{"compound": "bare monoclinic HfO2(-111)", "system": "band of the rock of CH3 bonded to Si (mixed with the antisymmetric Si-C stretch of CH3 bonded to Si; the 2nd highest in wavenumber of 3 such; 2 modes per cell) at the reacting site after the step SiMe3(NMe2) → SiMe3* + NMe2*, 1.3 nm² cell", "method": "r2SCAN+rVV10", "remark": "such values missed their lab check in r2SCAN+rVV10; the product may have lower forms", "lowest harmonic frequency in the band [cm-1]": 750, "ω_harm (highest mode of the band) [cm-1]": 755}
{"compound": "amorphous InGaZnO4", "system": "Ga atom (bonded to 5 O; 2.92 Å from the defect) at interstitial H (charge -1; as a hydroxyl; nearest metals Ga at 2.4 Å, Zn at 2.7 Å, In at 2.7 Å, Ga at 2.9 Å and Ga at 3.0 Å)", "method": "r²SCAN", "remark": "such values missed their lab check; a learned potential made the glass; metals trap two of the electrons, and in HSE06 such forms are almost never as stable as charge +1; includes a lasting rearrangement of the glass", "⁷¹Ga C_Q [MHz]": 14.1, "EFG asymmetry parameter η": 0.32}
{"compound": "gaseous GeCl3(NC4H8)⁻", "system": "doublet, anion of: trichloro(pyrrolidino)germane", "method": "ωB97X-D3(BJ)", "E_ZPE [eV]": 3.350}
{"compound": "methylated amorphous SiO₂ as a model for SiOCH, with 2.8 Si–CH₃ nm⁻² and 1.4 OH nm⁻²", "system": "1,3-diisopropylimidazol-2-ylidene adsorbed, 1.45 nm² cell", "method": "r2SCAN+rVV10", "remark": "not checked against measurements; one patch of a glass that a learned potential made; the slab may have a lower form", "molecular adsorption energy (negative if bound) [eV]": -0.94}
{"compound": "the gas-phase ion-pair formation e⁻ + GaH(OH2) → GaH⁻ + H2O⁺ + e⁻", "method": "r2SCAN-D4//ωB97X-D3(BJ)", "remark": "not checked against measurements", "0 K thermochemical threshold energy [eV]": 12.36}
{"compound": "Sc-substituted wurtzite GaN (41.7% cation-site substitution)", "system": "(0001) film at +2% biaxial strain, one quasi-random Ga28Sc20N48 cell", "method": "r2SCAN+rVV10", "remark": "not checked against measurements", "piezoelectric coupling coefficient k_t^2 [%]": 27.9}
{"compound": "AlN(0001) with a mixed 3:1 NH₂:NH₃ termination, one group on every top Al atom", "system": "reaction N-H* + MoCp2H2 → N-MoH(C5H5)2* + H2 (MoCp2H2 = bis(cyclopentadienyl)dihydridomolybdenum), 1.00 nm² cell", "method": "HSE06-D3(BJ)//r2SCAN+rVV10", "remark": "r2SCAN+rVV10 missed its lab check on barriers; a higher saddle may lie on the way; the polar slab has an unscreened field", "E_a from the adsorbed state [eV]": 3.85, "saddle-point energy relative to the isolated reactants [eV]": 3.11}
{"compound": "wurtzite zinc(II) oxide", "space_group": "P6₃mc, #186", "system": "Cu–vacancy defect pair (Cu_Zn–Vac_O), in its lowest form at each charge", "method": "DD-r2SCAN", "remark": "not checked against measurements", "relaxation volume ΔV_rel of the -1 charge state, Fermi energy at the valence band edge [Å^3]": -11.3, "relaxation volume in charge state -1 with the Fermi level at the conduction band minimum [Å^3]": -13.7, "rate of change of the formation energy with equibiaxial tensile strain in (001), charge -1, Fermi level at the top of the valence band [meV/%]": 140, "dE_f/dε for uniaxial stress ∥ [100] (ε > 0 in tension, q = -1, E_F = E_VBM, min. over orientations) [meV/%]": 29, "maximum strain derivative of the defect formation energy over orientations, uniaxial tension along [100], charge state -1, Fermi level at the VBM [meV/%]": 43}
{"compound": "diamond cubic silicon", "space_group": "Fd3̄m, #227", "system": "Sn–Zn defect pair (Sn_Si–Zn_Si), charge -1, spin 1/2, about C3v symmetry, nucleus: Si with 4 Si at 2.35 to 2.36 Å, 5.89 Å from the atom with the most spin, mean of 3 alike", "method": "DD-PBE0 on HSE06 geometries", "Voronoi atomic spin population ρ [electrons]": 0.030}
{"compound": "near-interfacial V_O in an amorphous HfO₂/In₃GaZn₂O₈ bilayer, both layers amorphous", "system": "3.4 Å into the amorphous HfO2 from interface 1, at a site bonded to 3 Hf", "method": "HSE", "remark": "one site in one model; this method missed its lab check", "Fermi-contact term A_iso for Hf-177, atom of highest spin density, q = +1 [MHz]": 115.0}
{"compound": "the reaction CH2N* → CH2* + N* on Co(0001)", "method": "r2SCAN+rVV10//rev-vdW-DF2", "remark": "not checked against measurements", "reaction energy for separately adsorbed reactants and products [eV]": 0.65}
{"compound": "non-crystalline Al₂O₃ with 7.2 surface OH groups per square nanometer", "system": "reaction C4H11OSi* + H* → C4H12OSi at a full inhibitor layer of butylsilane (bound by SiH3(nBu) + H* → SiC4H11* + H2; 2.7 per nm²), 1.11 nm² cell", "method": "r2SCAN+rVV10", "remark": "one patch of a glass that a learned potential made; the reference surface relaxed to a lower form; the slab has a lower form", "H–O separation at the saddle point for the bond that forms [Å]": 1.15, "O–H separation at the saddle point for the bond that breaks [Å]": 1.29, "O–Al separation at the saddle point for the bond that breaks [Å]": 1.97, "minimum possible magnitude of the transition state's imaginary frequency [cm-1]": 804, "ZPE correction to the barrier [eV]": -0.12}
{"compound": "Y_Hf–V_O complex at the 180° (110) domain wall in orthorhombic Pca2_1 Hf₀.₅Zr₀.₅O₂", "system": "with the tetragonal pattern reversed and the polar layers in register, cations ordered in planes that alternate along c, charge +1, defect at (0, 0, 0) and (0.25, -0.25, -0.25) of the non-polar parent's cell, 3-fold O site, one defect per 74 Å² of wall, wall moving with oxygen crossing the cation plane", "method": "r2SCAN+rVV10", "remark": "not checked against measurements; the defect changes its form as the wall passes; a layer can be half reversed, so the wall's places are only nominal; the wall slides freely from some places; depends on the cell's width; uncorrected for its images' field, which can attract the wall", "overall migration barrier of the domain wall past the defect in the easier direction [eV]": 1.070, "largest overall uphill energy for the domain wall to get past the defect, harder of the two directions [eV]": 1.338}
{"compound": "HCHO/H(1 ML, fcc)/Ru(0001)", "system": "coverage 0.99 per nm², intact", "method": "rev-vdW-DF2", "remark": "not checked against measurements; at best metastable, as a reacted form is lower in r2SCAN+rVV10", "adsorption energy, negative when adsorption is favourable [eV]": -0.19}
{"compound": "silicon carbide (SiC)", "space_group": "P6₃mc, #186", "system": "substitutional Te on the Si site at the (4,4) quadruple Shockley stacking fault on the (0001) plane, 4H polytype, Zhdanov numbers counted towards the Si face, charge 0, relative to its hexagonal site in the bulk", "method": "PBEsol on rescaled r2SCAN geometries (VASP)", "remark": "not checked against measurements", "relative defect energy ΔE at a hexagonal (h) site 0.9 Å from the fault mid-plane towards the anion-polar face [eV]": -0.176, "E_seg (cubic stacking, 1.6 Å from the fault midplane toward the cation face) [eV]": -0.198, "E_seg (cubic stacking, 4.1 Å from the fault midplane toward the cation face) [eV]": -0.340}
{"compound": "amorphous Si₃N₄ surface with 4.3 NH₂ nm⁻² and 4.3 NH nm⁻²", "system": "Mo(C6H6)2 adsorbed on a full inhibitor layer of acetic acid (bound by AcOH + NH2* → C2H3O2* + NH3; 4.3 per nm²), less one molecule per cell,, 1.16 nm² cell, gas at 10 Pa", "method": "transition-state theory on HSE06-D3(BJ)//r2SCAN+rVV10", "remark": "not checked against measurements; a structure isn't fully relaxed; one patch of a glass that a learned potential made; the slab has a lower form; with estimated vibrations", "log10 of the equilibrium fractional coverage by the intact molecule at 250 °C, ignoring reactions": -5.1}